DFT results

Task: estimate the ωB97M-V/SMD//B3LYP-D4 result for the aqueous oxidation of the Si-Si bond of SiF3-SiH2CH3 (a cluster model of carbon-doped silicon) by HO2⁻ (3 further explicit waters, etchant at 1 mol/L, multistep oxidation) (remark: this method missed its lab check; another path, with a much lower barrier, may be taken instead).
Answer: gas-phase electronic component of the free-energy barrier at 25 °C 34.1 kJ/mol, contribution of implicit solvation to the free energy of activation at 25 °C 17.3 kJ/mol, ΔZPE term of the free-energy barrier ΔG‡ at 25 °C -9.0 kJ/mol, thermal enthalpy part of the Gibbs energy barrier at 25 °C 2.9 kJ/mol and −TΔS‡ at 25 °C -8.2 kJ/mol

Q: What does ωB97X-D3(BJ) give for the gas-phase reaction Hf(CH3)2Cp2 + SiCl(OSiH3)3 → Hf(CH3)2CpCl + Si(OSiH3)3(cyclo[CHCHCHCHCH]) (second reactant: a molecular model of a chloride; surface modeled: silica)?
A: The S(TS) − ΣS(isolated starting reactants) at 298 K and 1 bar for step 2 of 2 on the singlet path is -229.0 J/(mol K) and the zero-point energy contribution to the transition-state enthalpy relative to the separated reactants (singlet pathway, step 2 of 2) is 2.6 kJ/mol.

Task: estimate the HISS result for a Se-on-O substitution (Se(O)) in m-O2Zr (on the O site with 3 Zr neighbours at a mean 2.09 Å, net spin 0 μB at charge +4 and 1 μB at charge +3, in a metastable form at charge +4) (remark: it has rearranged away from the named sites; one charge is never the lowest (negative U); such values missed their lab check).
Answer: Franck–Condon relaxation energy in charge state +4 after a vertical transition from charge state +3 2.40 eV, Huang–Rhys factor for lattice relaxation after the charge-state change +3 → +4, evaluated in charge state +4 43, 1D effective phonon energy ħΩ, charge +4, +4/+3 CCD 54 meV, Franck–Condon relaxation energy in charge state +3 after a vertical transition from charge state +4 1.67 eV, Huang–Rhys factor for lattice relaxation after the charge-state change +4 → +3, evaluated in charge state +3 71 and 1D effective phonon energy ħΩ, charge +3, +4/+3 CCD 21 meV

Task: estimate the r2SCAN+rVV10 result for the 180° domain wall on (010) in polar orthorhombic (Pca21) HfO2 (with the tetragonal pattern kept and the polar layers in register, strained across the polar axis by 0% along a and +3% along b) (remark: not checked against measurements; the functionals may have ended in unlike forms of the wall).
Answer: areal energy density of the domain wall 344.2 mJ/m²

Task: estimate the HISS result for a P-on-O substitution (P(O)) in monoclinic Ga2O3 (on the O site with 3 Ga neighbours at a mean 1.91 Å, net spin 0 μB at charge +3 and 1 μB at charge +2, in a metastable form at charge +3) (remark: it has rearranged away from the named sites; one charge is never the lowest (negative U)).
Answer: configuration-coordinate difference ΔQ between the q = +3 and q = +2 equilibrium geometries 5.85 amu^½ Å and largest shift in atomic position between the relaxed +3 and +2 charge states 0.64 Å

Task: estimate the r2SCAN+rVV10 result for the removal of one surface atom as H2O(g) on initially bare amorphous InGaZnO4, after adsorbing 3.4 HCl per nm² (1.16 nm² cell) (remark: not checked against measurements; a rebuilt layer, which a real surface needn't reach; an upper bound; one patch of a glass that a learned potential made).
Answer: removal energy of the most easily removed site found, with surface species providing any ligands 2.03 eV

Task: estimate the DFT (PBEsol) result for the band of the O-H stretch of weakly hydrogen-bonded OH bonded to two Al and Hf (2 modes per cell) at the reacting site before the step O-H* + (O)2HfCl2* → (O)3HfCl* + HCl (earlier: HfCl4 binds at O-H and loses Cl as HCl, then the grafted group loses Cl as HCl to another O-H) on hydroxylated alpha-Al2O3 (0001) carrying 15.3 × 10¹⁴ bridging OH/cm² (1.4 nm² cell) (remark: not checked against measurements; rough, from few k-points).
Answer: infrared intensity per cell, sum of the two in-plane polarizations 630 km/mol

Task: estimate the r2SCAN on HSE06 geometries result for a Ga monovacancy next to a Mn-on-Ga substitution (V(Ga)–Mn(Ga)) in wurtzite GaN (charge +1, spin 2, about C1 symmetry, nucleus: N with 3 Ga at 1.93 Å, 5.13 Å from the atom with the most spin) (remark: a state with opposed spins is lower; the ground state is unsure).
Answer: ¹⁴N quadrupole coupling constant e²qQ/h 3.56 MHz and net unpaired spin inside the atomic Voronoi polyhedron 0.767 electrons

Q: What does PBEsol at r2SCAN's lattice give for a P-on-O substitution (P(O)) in wurtzite OZn (charge 0, Cs symmetry, local vibrational mode: the 3rd highest of 3, in a phonon gap) (remark: its lab check passed, but had no case like this; may depend on the cell's size and k-points)?
A: The ω_harm is 327 cm-1.

Q: What does r2SCAN+rVV10 give for ferroelectric orthorhombic Hf0.5Zr0.5O2 (space group Pca21) with 1.56% of the anion sites occupied by N and 1.56% by F (stress-free, one quasi-random Hf16Zr16O62NF cell, uniform polarization reversal with oxygen crossing the cation planes, through Pbcm)?
A: The anion switching displacement relative to the cations (mean) is 0.698 Å and the path-averaged effective charge of an anion is -2.00 e.

Q: What does TASK give for the hydrogen interstitial (H_i) in the vicinity of the monolayer MoS2/a-Al2O3 interface (0.4 Å into the monolayer MoS2 from interface 2, bonded to 1 O at charge +1, bonded to 1 Al at charge -1) (remark: one site in one model; shallow levels aren't counted; its depth differs with its charge)?
A: The q_stable at EF = EV(monolayer MoS2) is 1 e and the most stable charge state for EF at the CBM of single-layer MoS2 is -1 e.

Q: What does r2SCAN+rVV10 give for a neutral Al atom on C's site in unterminated diamond(001) surface in its 2×1 reconstruction (1.01 nm² cell) (remark: this method missed its lab check; its electronic state is in doubt)?
A: The ΔE_seg (L9 → L1, surface layer), <0 favourable is -6.39 eV, the E(layer 3, between dimer rows) − E(layer 9) is -2.76 eV and the energy change on moving the atom from the ninth to the sixth layer is -0.19 eV.

Q: What does r2SCAN meta-GGA give for an O atom (bonded to 1 Ga and 2 Zn; 3.25 Å from the defect) at an O vacancy with one H 2.8 Å away (charge -1; as H on metal; the missing O was bonded to 2 Ga and 1 Zn; the metals nearest to the vacant site are Ga at 1.5 Å, Ga at 1.5 Å, Zn at 2.6 Å, Ga at 3.5 Å and Zn at 3.5 Å) in amorphous Ga-Zn oxide (Ga:Zn = 2:1) (remark: such values missed their lab check; a learned potential made the glass; metals trap two of the electrons)?
A: The ¹⁷O quadrupole coupling C_Q (eQV_zz/h) is 5.52 MHz and the electric field gradient asymmetry parameter is 0.54.

Task: estimate the HSE06-D3(BJ)//r2SCAN+rVV10 result for the etch step *Ga + *PH2 + HBr(g) → *Ga-Br + PH3(g) (HBr turning PH2 into PH3; once the site has reacted with 2 HBr) on bare GaP(110) surface (1.25 nm² cell) (remark: not checked against measurements; a better way to the gas may need less; a higher saddle may lie on the way; the saddle covers only a later part of the step).
Answer: Ea,overall (largest rise from any state to a later one, incl. desorption) 1.31 eV

Q: What does RPBE on r2SCAN geometries give for dissolved Ti in Nb4N3 [I4/mmm] (rich limits set by the pure elements or spontaneous vacancies, ignoring other compounds) (remark: the same calculation in r2SCAN missed its lab check)?
A: The equilibrium Ea for Nb-vacancy-assisted diffusion from the ground-state site, Nb-rich is 4.61 eV and the activation energy for Nb-vacancy-mediated diffusion at equilibrium under N-rich conditions, referenced to the most stable site is 3.24 eV.

Task: estimate the HSE06 (partly with r2SCAN force constants) + T-matrix and Boltzmann transport result for interstitial Cr in zinc-blende GeSi [F-43m] (ordered model, charge +1, 5 unpaired electrons, no free-carrier scattering, 1e20 defects/cm³) (remark: the same calculation in r2SCAN missed its lab check on dopants that give free carriers; leaves out scattering by the defect's spin or reorientation; the real, disordered material conducts heat much less well).
Answer: κ_lat at 300 K with defect-induced IFC changes alone (defect mass set to zero) 103 W/mK

Task: estimate the RPBE//r2SCAN+rVV10 result for the reaction O-AlMe2* + AcOH → O-AlMe(OAc)* + CH4 (co-reactant's ligand exchange; following O-H* + AlMe3 → O-AlMe2* + CH4; the grafted Al is bonded to one O and one OH of the surface) on α-cristobalite SiO2(101) with 4.9 single silanols per nm² (1.63 nm² cell) (remark: not checked against measurements).
Answer: E(separated products) − E(separated reactants) -1.69 eV, E_rxn at the preferred site among those considered (non-interacting reactants to non-interacting products) -1.64 eV, reaction energy ΔEr before product desorption, referenced to the separated reactants -1.56 eV and energy change on desorption of the product molecule (adsorbed → gas) -0.12 eV

Task: estimate the DD-r2SCAN result for a Ga-on-Si substitution next to a Ga-on-Si substitution (Ga(Si)–Ga(Si)) in 4H-CSi (in its lowest form at each charge) (remark: the spin is unsure; not checked against measurements).
Answer: acceptor level (-1/0) above Ev 0.47 eV, pressure coefficient of the (0/-1) transition level relative to the valence band maximum 3 meV/GPa and pressure coefficient of the depth of the (0/-1) charge transition level below the conduction band edge 0 meV/GPa

Q: What does rev-vdW-DF2 give for an ordered monolayer of the phosphonic acid C10H6F17O3P (R-PO(OH)2 → RPO3H* + ½ H2, R = 1H,1H,2H,2H-perfluorodecyl) on bare (110)-oriented copper surface (2.79 molecules per nm², 1 per cell) (remark: this kind of calculation missed its lab check; such tilts were far too large)?
A: The angle between the chain axis and the surface normal is 48 deg.

Task: estimate the HSE06 hybrid DFT result for Pt on Si's site with added H near the interface of SiO2 on Si0.75Ge0.25(001) strained to Si (3.4 Å into the Si0.75Ge0.25 from interface 1) (remark: one site in one model; not checked against measurements).
Answer: E_bind(H) referenced to H interstitial 8.3 Å deep in Si0.75Ge0.25, EF at valence-band maximum of Si0.75Ge0.25, positive for binding 1.11 eV, binding energy of H (positive for bound) referenced to the H interstitial 8.3 Å deep in Si0.75Ge0.25, EF at midgap of Si0.75Ge0.25 1.81 eV and binding energy of H (positive for bound) referenced to the H interstitial 8.3 Å deep in Si0.75Ge0.25, EF at the conduction-band minimum of Si0.75Ge0.25 1.47 eV

Task: estimate the r2SCAN ΔSCF on HSE06 geometries result for an O atom (bonded to 1 H at 0.99 Å and 2 Ge at 1.88 to 1.90 Å; bonded to the added H; 4.8 Å into the amorphous GeO2 from the interface) at interstitial H (charge +1; 3.8 Å into the amorphous GeO2 from the interface) in a stack of GeO2/Ge(001) (remark: atoms' shifts narrowly missed their lab check; one small model of the interface; a final state kept from drawing electrons into an empty level).
Answer: O 1s BE shift (reference: mean peak position inside the amorphous GeO2, defect absent) 2.77 eV

Q: What does RPBE on r2SCAN+rVV10 geometries give for (0001)-oriented wurtzite Ga0.67Sc0.33N between short-circuited silicon-terminated CoSi2(111) electrodes (8 cation planes thick, ordered alloy with zigzag chains of the rarer cation, fluorite-type CoSi2 strained to fit the film, abrupt single-domain model) (remark: not checked against measurements)?
A: The electric field across the film thickness (negative when opposing the polarisation) is 3.2 MV/cm.

Task: estimate the DFT (PBEsol) result for polar orthorhombic (Pca21) Hf0.5Zr0.5O2 with Ce on 12.5% of the cation sites ((111) film at -2% biaxial strain, one quasi-random Hf14Zr14Ce4O64 cell, lowest unconstrained path found for polarization reversal in 32 formula units) (remark: not checked against measurements).
Answer: activation barrier for ferroelectric switching 13.9 meV per formula unit

Task: estimate the r2SCAN meta-GGA result for an O atom (bonded to 1 In and 2 Ga; 2.97 Å from the defect) at an O vacancy holding two H (charge 0; as two H on metals; the missing O was bonded to 3 Ga; nearest metals Ga at 1.9 Å, Ga at 2.3 Å, Ga at 2.7 Å, Ga at 3.0 Å and Ga at 3.3 Å) in amorphous In-Ga mixed oxide with a molar In-to-Ga ratio of 1:2 (remark: not checked against measurements; a learned potential made the glass; includes a lasting rearrangement of the glass; with the core hole its sign may differ).
Answer: initial-state O 1s core-level shift (CLS) from the mean O binding energy in the defect-free film -0.13 eV and O 1s binding energy shift in the initial-state approximation, relative to the same atom without the defect -0.50 eV